Calculated properties

At the scalar-relativistic r2SCAN level, a pair of neutral K and Fe atoms in vacuum (lowest-lying electronic state obtained) shows a HOMO eigenvalue at an interatomic distance of 1.1 Å of -5.03 eV, a HOMO eigenvalue at an interatomic distance of 1.2 Å of -4.38 eV, a HOMO eigenvalue at an interatomic distance of 1.3 Å of -3.87 eV, a HOMO eigenvalue at an interatomic distance of 1.4 Å of -3.35 eV, a HOMO eigenvalue at an interatomic distance of 1.5 Å of -2.98 eV and a HOMO eigenvalue at an interatomic distance of 1.6 Å of -2.72 eV.
According to r2SCAN on HSE06 geometries, interstitial F next to interstitial H in InGaZnO4 (P2/m) (Ga and Zn ordered in rows, charge +1, spin 1/2, about C1 symmetry, nucleus: In with 6 O at 2.15 to 2.26 Å, 3.16 Å from the atom with the most spin) (remark: a lower, rearranged state exists) has a CQ(¹¹⁵In) of 197 MHz and a site spin magnetisation (Voronoi-cell integration) of -0.002 electrons.
According to HSE06//r2SCAN+rVV10, HCl-dosed m-ZrO₂(-111), initially clean, at an uptake of 5.3 HCl nm⁻² (periodic surface cell, 1.33 nm² in area) (remark: a rebuilt layer, which a real surface needn't reach) has a shift of the vacuum level from the unmodified surface, relative to the potential deep in the slab of 1.17 eV.
According to DFT (r2SCAN), an O vacancy (charge +1; the missing O was bonded to 2 Ga and 2 Zn; nearest metals Zn at 1.6 Å, Ga at 1.8 Å, Ga at 2.3 Å, Zn at 2.4 Å and Ga at 3.4 Å) in amorphous 1:3:2 indium-gallium-zinc oxide (remark: not checked against measurements; a learned potential made the glass; this form is never the stable one in HSE06) has a root-mean-square width of the entire electron spin resonance spectrum arising from indium, gallium and hydrogen hyperfine interactions of 88.8 mT, a standard deviation of the full EPR spectrum due to In, Ga and H hyperfine splittings excluding the largest-contributing nucleus of 8.5 mT and a spin delocalization (participation ratio, fraction of the ~170-atom cell) of 0.042.